{"compound": "KInSe2", "space_group": "C2/c", "method": "r²SCAN+rVV10", "K/G": 2.78, "longitudinal wave velocity [km/s]": 2.89, "transverse speed of sound [km/s]": 1.43, "Debye velocity [km/s]": 1.60, "θ_D [K]": 151, "κ_ph,min [W/mK]": 0.32}
{"compound": "CsNaLiBr₃", "space_group": "Cmcm", "method": "r²SCAN+SOC", "valence-band spin splitting [meV]": 0.00, "valence-band spin-splitting coefficient α [eV Å]": 0.00, "CB spin splitting [meV]": 0.00, "CB spin-splitting coefficient α [eV Å]": 0.00}